First-principles data

With GGA-PBEsol, we obtain for Si$_{4}$Ge$_{3}$C (space group P$\bar{4}$3m) a D(E) averaged from about 0.4 eV below to about 0.4 eV above E$_{F}$ of 0.104 states/eV per atom.
With PET-OMat-S+D3(BJ) (machine-learned potential), we obtain for a freestanding sheet of MoSeTe (space group Pnma) (2-layer) a cleaving energy of 0.6 J/m².
With LAK, we obtain for Cd substituting for In in Au3AgIn (space group P3m1) (1 in 6) a D(E) averaged from about 0.4 eV below to about 0.4 eV above E$_{F}$ of 0.341 states/eV per atom.
With GGA-PBEsol, we obtain for the (100) surface of Ga5P2As2Sb (space group I-4m2) (8.0 Å film) a specific surface energy of 0.7 J/m².
With GGA-PBEsol, we obtain for the VMoN$_{2}$(10$\bar{1}$0) surface (space group P$\bar{3}$m1) (7.2 Å thick film) a specific surface energy of 2.4 J/m².
With HSE06@PBE, we obtain for a (110) film of NaI (about 11 Å thick, with Rb for the outermost Na) a calculated smallest direct gap of 4.010 eV.
Calculations on the orthorhombic BaBr$_{2}$(001) surface (19.7 Å thick film) with PBEsol+D3(BJ) yield a VBM depth below vacuum of 6.1 eV.
Calculations on Li$_{2}$Ga$_{2}$AlSn (space group Cm) with GGA-PBEsol yield an average distance from Sn to its 7 nearest neighbors of 2.817 angstrom.